Relaxed structures from a DFT study of an O vacancy near the interface of amorphous La2O3 on amorphous SiO2

They can include metastable forms and reference structures, such as a clean host or a free molecule. Learned potentials proposed many of the starting structures, and made any amorphous part.

A periodic cell (La72O247Si70, charge -2), relaxed in HSE06:
389
Lattice="11 11 0 -11 11 0 0 0 26.0342" pbc="T T T"
Si 1.367 3.782 0.011
La -6.137 10.331 0.107
Si 1.343 14.868 0.059
O -5.307 8.005 0.175
La 4.819 10.311 0.196
O 5.576 7.988 0.251
O 1.03 7.992 0.413
La -9.762 11.781 0.43
O 0.969 19.112 0.368
La 1.298 11.839 0.495
O 7.319 10.691 0.589
O -3.631 10.932 0.698
La -2.361 2.866 0.79
O 2.67 3.182 0.823
O 0.07 3.281 0.839
O 9.883 11.325 0.825
O 0.077 14.259 0.85
La -0.597 6.142 0.928
O -1.019 11.313 0.924
La -2.328 14.09 0.862
O 2.687 14.319 0.86
La -0.682 17.423 1.019
O -8.031 10.503 1.073
O 2.914 10.427 1.196
La 2.915 6.806 1.42
La 2.829 17.855 1.37
O 6.151 14.163 1.536
O -4.722 14.198 1.606
O -2.254 4.738 2.23
La -3.645 8.654 2.264
O -1.473 7.756 2.432
O -5.664 10.28 2.358
O -2.322 15.959 2.408
La 7.201 8.688 2.455
O 5.298 10.364 2.477
O -1.436 19.236 2.542
O 0.957 16.979 2.599
O 1.053 5.815 2.662
O -9.831 11.806 2.826
O 8.564 12.864 2.831
La -4.518 5.105 2.912
O 4.145 5.4 2.885
O -2.232 13.064 2.871
O 4.122 16.566 2.881
O 1.34 11.999 2.952
La 2.427 3.633 3.284
La 9.974 10.897 3.331
La -4.45 12.119 3.253
La -4.579 15.85 3.307
O 2.761 19.23 3.346
O 2.884 8.099 3.4
La -7.906 10.659 3.414
La -0.879 11.159 3.404
La 2.668 14.642 3.363
La 6.369 12.224 3.456
La 2.95 10.442 3.571
O -6.822 13.031 3.615
O -2.985 10.118 3.849
O 6.38 7.211 3.996
O -4.564 7.429 3.978
La 0.192 7.418 4.13
O 4.271 13.286 4.065
O 7.778 10.063 4.197
La 0.375 18.587 4.174
La -1.469 3.66 4.29
La -1.255 14.901 4.419
O 0.54 9.688 4.703
O 7.041 14.886 4.685
O 0.818 3.321 4.942
La -6.934 7.046 4.861
O -4.161 14.069 4.896
O 0.94 14.461 4.947
La 4.027 6.821 4.987
O -1.189 1.421 5.128
O 0.361 20.794 5.072
O -1.241 12.475 5.349
O 3.395 4.483 5.445
O -0.93 5.679 5.593
O -4.918 11.349 5.575
O 3.561 15.82 5.561
O -0.677 16.852 5.561
O -7.894 11.528 5.812
O 6.173 12.13 5.801
La -6.377 13.525 5.825
La -3.798 9.18 5.916
O 1.83 7.125 5.963
O 1.957 18.302 5.995
La 7.287 8.476 6.057
La 5.253 14.286 6.094
La 0.876 1.126 6.175
O 2.834 10.867 6.172
La 0.946 12.415 6.204
La -3.051 12.808 6.645
La 1.294 4.947 6.67
O 5.048 8.389 6.663
La 8.311 12.03 6.723
La 1.496 16.111 6.731
O -5.828 8.242 6.788
La 1.438 9.2 7.006
La -6.683 10.374 7.393
O -1.582 14.507 7.386
O -1.786 19.211 7.383
La 0.563 19.726 7.354
O -2.32 8.171 7.462
O -2.351 3.234 7.581
La -2.257 5.801 7.554
La 4.856 10.602 7.644
O 7.216 10.22 7.723
O 10.371 11.099 7.75
O 1.392 2.783 7.881
O -0.025 10.968 7.865
O 1.413 13.882 7.898
La -1.886 16.864 7.913
O -4.763 5.105 8.046
O -3.583 10.86 7.973
O -6.177 12.696 8.198
O 5.033 13.112 8.27
O -8.617 9.729 8.352
O 0.34 17.481 8.361
O -0.205 5.375 8.522
O 2.889 9.188 8.682
O 2.803 5.548 8.819
O 3.025 16.341 8.816
La -6.203 6.715 8.885
La 4.541 7.214 9.076
La -1.637 9.869 9.055
La -0.544 3.047 9.295
La 3.182 3.197 9.32
La 9.021 9.823 9.29
La 6.963 14.181 9.285
La -0.584 13.85 9.401
La 3.151 14.014 9.389
La -4.781 11.854 9.774
O 5.157 9.401 9.896
O -5.939 9.803 9.884
O 8.73 12.538 10.014
O -1.592 15.818 10.048
O -2.188 12.295 10.117
O -2.415 4.663 10.167
La 1.097 6.242 10.367
O 0.175 20.081 10.407
O -0.051 8.502 10.462
La 1.079 17.148 10.456
La -8.583 9.898 10.63
O 1.199 3.797 10.693
O 1.196 14.789 10.736
O -8.2 12.31 10.828
La 2.906 9.903 10.892
O 2.607 12.261 10.878
O -4.946 6.639 11.005
O 3.124 18.403 11.035
O 5.824 6.672 11.095
O 3.043 7.432 11.159
O -2.631 9.785 11.293
O -4.513 13.68 11.378
O 8.406 10.113 11.6
O 6.546 13.645 11.613
O -6.929 14.935 11.559
O 4.133 14.904 11.557
La -4.673 8.852 11.657
La 6.423 8.863 11.695
La -3.016 16.528 11.713
La -3.009 5.417 12.135
La 8.51 12.296 12.234
La -2.592 12.266 12.312
Si -5.598 14.388 12.329
O -5.03 11.139 12.422
La 2.084 2.681 12.496
O 4.84 10.614 12.458
Si 5.359 14.318 12.46
La -0.788 8.814 12.569
La 2.002 13.67 12.56
La -0.835 19.812 12.577
O -0.327 6.359 12.656
La 4.155 17.201 12.694
O -0.156 17.442 12.663
O 0.005 1.635 12.805
La 4.21 6.218 12.768
O -9.451 9.642 12.937
O 1.515 9.779 13.041
O 0.005 12.571 12.95
O -2.189 14.533 13.128
O -4.985 15.646 13.099
O 5.923 15.608 13.244
O -2.138 3.527 13.269
O 1.927 5.088 13.267
O -2.873 7.657 13.326
O 2.002 16.088 13.313
O 4.617 13.179 13.398
O -6.268 13.27 13.393
O -2.828 18.523 13.393
Si -5.903 11.701 13.645
Si 4.719 11.566 13.716
Si 0.577 5.733 13.85
O -5.365 7.777 13.826
O 5.669 7.771 13.913
O -1.515 10.793 13.932
O -7.323 10.944 13.867
Si 0.63 16.735 13.878
O 9.757 10.765 14.032
Si -8.765 10.247 14.234
Si -0.207 0.945 14.27
O 3.279 11.329 14.443
Si -0.428 11.899 14.366
Si 2.009 10.3 14.47
Si -3.925 7.796 14.558
Si 7.122 7.763 14.604
Si -1.595 14.643 14.612
O -0.283 15.619 14.644
Si -1.494 3.608 14.731
O 6.048 11.427 14.669
O -0.282 4.688 14.759
O -9.721 11.451 14.842
O 0.971 6.963 14.902
O -4.931 11.595 14.945
O 1.019 17.901 15
O -0.878 2.162 15.189
O 0.827 11.21 15.164
O -1.141 13.158 15.173
O -8.43 9.032 15.277
O -3.722 9.221 15.318
O 7.387 9.23 15.302
O 3.524 6.467 15.45
O 2.493 9.026 15.37
O 3.587 17.478 15.457
O -2.748 15.212 15.624
O -2.701 4.128 15.72
O -3.613 6.635 15.666
Si 2.302 18.512 15.749
Si 2.232 7.486 15.75
O -3.634 17.708 15.825
Si 6.696 10.552 15.877
Si -4.31 10.544 16.002
O -5.365 15.831 16.201
O 5.665 15.815 16.245
Si -3.735 5.189 16.373
Si -3.765 16.209 16.379
Si 4.225 5.494 16.6
Si 4.26 16.504 16.622
O 7.788 11.441 16.686
O -3.137 11.274 16.838
O 3.104 4.372 16.945
O 5.47 10.198 16.877
O -5.533 10.139 16.98
O 3.129 15.396 16.982
O 2.082 7.446 17.367
O 2.17 18.55 17.364
O 1.02 2.882 17.737
O 1.017 13.899 17.73
O 4.452 6.451 17.884
O 4.5 17.483 17.892
O -3.342 5.217 17.965
Si 8.298 12.184 18.016
O -3.381 16.142 17.975
O -1.09 1.363 18.074
Si -2.643 12.139 18.093
O -1.037 12.334 18.105
Si 2.415 3.568 18.166
O -3.371 13.578 18.164
O 7.601 13.635 18.175
Si 2.419 14.56 18.171
Si 3.315 7.476 18.432
Si 5.213 9.89 18.431
Si -5.761 9.901 18.548
Si 3.362 18.494 18.466
O 3.934 8.938 18.587
O -7.524 13.43 18.591
O 3.453 13.395 18.584
Si -0.214 2.555 18.737
O -7.021 8.937 18.752
Si -0.194 13.555 18.755
O -1.184 3.852 18.877
Si -2.804 3.979 18.868
O -1.192 14.828 18.901
Si -2.817 14.927 18.883
O 6.561 9.187 19.032
O -4.404 9.234 19.158
O 4.872 11.262 19.222
O -6.094 11.307 19.272
O 7.892 11.382 19.348
O 1.993 4.537 19.402
O 1.988 15.502 19.422
O -3.023 11.421 19.479
Si 3.801 12.334 19.752
Si -7.193 12.37 19.763
O 2.818 17.917 19.842
O 2.816 6.959 19.85
Si 7.622 9.947 19.998
Si -3.353 10.002 20.125
O 0.367 2.155 20.204
O 9.061 9.237 20.233
O -8.535 11.581 20.193
O 2.466 11.564 20.245
O 0.393 13.153 20.221
O -3.293 4.071 20.401
O -1.951 9.241 20.388
O -3.302 14.993 20.424
Si 2.506 5.546 20.555
Si 2.506 16.517 20.562
Si -9.855 12 21.049
O -6.598 13.226 20.996
O 4.432 13.2 20.965
O 3.847 4.867 21.129
Si 1.147 12.003 21.092
O 3.843 15.834 21.141
O 0.119 21.769 21.134
O 0.109 10.785 21.235
O 0.285 19.172 21.242
O 0.287 8.181 21.307
Si -0.734 20.42 21.326
Si -0.724 9.425 21.45
O 6.818 10.148 21.371
O -4.177 10.274 21.474
O 1.472 5.915 21.754
O 1.471 16.908 21.75
Si 4.44 14.535 21.873
Si -6.587 14.571 21.891
Si -3.486 3.823 21.98
Si -3.515 14.755 22.007
O 2.813 19.103 22.24
Si 1.319 7.448 22.318
O 2.815 8.102 22.258
O -5.091 14.898 22.338
O 5.932 14.883 22.319
Si 1.307 18.453 22.275
O -9.3 12.511 22.477
O 1.689 12.531 22.523
O -3.043 13.276 22.516
O 8.047 13.369 22.497
O -2.777 5.016 22.785
O -1.461 20.481 22.755
O -1.406 9.441 22.904
Si 6.27 10.102 22.859
O -2.756 15.882 22.854
O 4.722 9.687 23.035
Si -4.707 10.076 22.952
O -6.259 9.66 23.092
O -7.469 14.315 23.219
O 3.588 14.265 23.222
Si -7.155 8.345 23.442
Si 3.847 8.381 23.448
O 6.341 11.572 23.51
O -6.139 7.139 23.746
O -3.84 8.934 23.683
O 7.144 9.046 23.704
O 4.867 7.186 23.768
O 0.848 7.679 23.836
O -4.604 11.476 23.751
Si -8.494 13.135 23.754
Si 2.494 13.163 23.79
O -2.033 18.131 23.816
O 0.817 18.686 23.786
Si 7.531 12.633 23.866
Si -2.277 19.702 23.889
Si -2.269 8.69 24.024
Si -3.457 12.637 23.964
O -1.987 7.119 24.106
Si -2.673 16.699 24.249
Si -2.682 5.648 24.274
O 1.35 2.88 24.639
O 8.716 11.787 24.598
O -10.073 10.236 24.743
O -2.193 11.9 24.687
O 1.39 13.981 24.663
O -7.963 8.618 24.832
O 3.051 8.684 24.84
O -7.604 12.262 24.759
O 3.345 12.279 24.832
O -4.16 5.901 24.901
O 0.891 10.209 24.895
O -4.037 13.742 24.942
O 6.953 13.687 24.902
O -4.129 17.008 24.895
Si 1.331 19.738 24.978
Si 1.349 8.713 25.058
Si -5.508 6.745 25.215
Si 5.479 6.756 25.234
O -1.838 4.818 25.314
O 9.121 9.23 25.36
O -1.806 16.029 25.391
O -1.996 9.319 25.48
La 4.856 14.399 25.787
O 1.463 5.35 25.884
O 4.522 5.637 25.878
Si 8.749 10.739 25.898
La -6.126 14.381 25.911
O 1.356 16.439 25.925
O 4.515 16.683 25.923
Si -2.205 10.868 25.99
